{"formula": "ordered Sr1.5Ca1.5Au2(010)", "sg": "No. 38", "case": "half a plane of Ca termination above Sr", "xc": "DFT (r2SCAN)", "shift of the outer Ca atoms toward the vacuum, relative to the slab midplane [angstrom]": 0.01}
{"formula": "Ca3Ga2P4", "sg": "C2/c", "case": "Ga vacancy", "xc": "r2SCAN with HSE06 band edges", "remark": "further charges may be stable", "ZPL energy for electron capture by the -1 charge state [eV]": 0.87, "lattice reorganization energy λ (e⁻ capture, initial q = -1) [eV]": 0.76, "mean phonon energy E_ph for capture of an electron by the -1 charge state [meV]": 19, "lower limit on the Huang–Rhys factor for electron capture by a center of charge -1": 40.8, "classical energy barrier to non-radiative electron capture by the defect in charge state -1 [eV]": 0.00}
{"formula": "La4Si2O7S3", "sg": "No. 141", "case": "Zr incorporated on the La sublattice, site 16h at 0 0.01 0.34", "xc": "r2SCAN with HSE06 band edges", "(0/+) thermodynamic transition level above the valence band edge [eV]": 2.76, "(0/+) thermodynamic transition level below the conduction band edge [eV]": 0.98, "(-/0) thermodynamic transition level above the valence band edge [eV]": 2.96, "(-/0) thermodynamic transition level below the conduction band edge [eV]": 0.78}
{"formula": "SrSnO3", "sg": "No. 63", "case": "Sb incorporated on the Sn sublattice, in the growth that favours it most", "xc": "r2SCAN with HSE06 band edges", "remark": "further charges may be stable", "formation energy E_f of the defect with charge +1 for a Fermi level at the top of the valence band [eV]": -2.87, "formation energy E_f of the defect with charge -1 for a Fermi level at the top of the valence band [eV]": 5.23}
{"formula": "Al2AsP", "sg": "I-42d", "case": "(001) surface, ending in half a plane of Al over AsP", "xc": "DFT (r2SCAN)", "depth of empty surface states below the conduction band minimum [eV]": 0.45, "isotropic part of the surface stress tensor (positive for tension) [N/m]": -0.2}
{"formula": "ordered Hg0.5Zn0.5S", "sg": "No. 115", "case": "F incorporated on the S sublattice", "xc": "r2SCAN with HSE06 band edges", "(-/+) thermodynamic transition level above the valence band edge [eV]": 1.17, "(-/+) thermodynamic transition level below the conduction band edge [eV]": 0.37}
{"formula": "Cu2MgSiSe2S2", "sg": "No. 42", "case": "missing Si atom", "xc": "hybrid DFT (HSE06)", "(2-/-) thermodynamic transition level above the valence band edge [eV]": 1.18, "(2-/-) thermodynamic transition level below the conduction band edge [eV]": 1.23, "(3-/2-) thermodynamic transition level above the valence band edge [eV]": 1.40, "(3-/2-) thermodynamic transition level below the conduction band edge [eV]": 1.01, "(4-/3-) thermodynamic transition level above the valence band edge [eV]": 2.37, "(4-/3-) thermodynamic transition level below the conduction band edge [eV]": 0.04}
{"formula": "CrVO4-type InPO4(112)", "sg": "No. 63", "case": "O termination above O and O", "xc": "DFT (r2SCAN)", "γ_surf [J m-2]": 0.76}